With r²SCAN, we obtain for the (11-20) surface of RbGdO2 (space group R-3m) (5.3 Å film) a magnetic moment of 1.75 μB/atom.

Calculations on a (10-10)-oriented surface of Cd$_{2}$MgSe$_{3}$ (space group P-3m1) (3.4 Å film) with HSEsol yield a calculated smallest valence-to-conduction band gap at the same k-point of 1.650 eV.

With rVV10, we obtain for neutral Se$_\text{Pt}$ (next to 3 S and 3 Se) in Pt$_{2}$S$_{3}$Se$_{3}$Ti (space group Cm) (27-atom cell, from the pure elements) an E$_{form}$ of 1.65 eV.

Calculations on ThPbI6 (space group P-31c) with r²SCAN yield an average ε$_{∞}$ of 4.958 and a static refractive index n(0) averaged over directions of 2.227.

Calculations on a (10-11)-oriented surface of Au$_{4}$In$_{2}$Sb (space group R-3m) (9.3 Å film) with DFT-LDA (remark: doubtful: the cells may differ in a second way, such as a distortion that only some of them made, so their differences needn't come from the stated change) yield an electronic density of states near the Fermi level (within about 0.2 eV) of 0.392 states/eV per atom.

Calculations on a (110)-oriented surface of AlCu$_{2}$Ta (space group P4mm) (6.0 Å film) with HISS yield a calculated E$_{g}$ of 0.00 eV.

Calculations on Ag$_{2}$LaO$_{4}$ (space group I4$_{1}$/a) with HSE yield an electronic density of states near the Fermi level (within about 0.4 eV) of 0.311 states/eV per atom.

Calculations on MgNiTi (space group P4/nmm) with DFT-LDA (remark: doubtful: it includes the strain energy of another functional's geometry) yield an enthalpy of formation of -0.25 eV/atom.

Calculations on a (11-20)-oriented surface of AgAu$_{2}$GaSc$_{4}$ (space group R-3m) (11.9 Å film) with r²SCAN yield a calculated E$_{g}$ of 0.00 eV.

Calculations on Hf substituting for Cr in C11b Cr2Al (space group I4/mmm) (1 in 18) with r²SCAN+rVV10 yield a substitutional energy of 1.13 eV.

Calculations on AcLa (space group P4/mmm) with MACE-MPA-0 (machine-learned potential) yield a bulk modulus of 23 GPa.

Calculations on a (100)-oriented surface of Cs$_{2}$PdS$_{2}$ (space group Cmc2$_{1}$) (7.4 Å film) with r²SCAN yield an electron affinity χ of 1.65 eV.